First-principles data

| Crystal | Space group | Case | Functional | Calculated VBM–CBM gap [eV] |
|---|---|---|---|---|
| tetragonal Li$_2$CdSiSe$_4$ | I$\bar{4}$, No. 82 | under uniaxial strain of -0.8% in the [100] direction | HSE06 | 3.45 |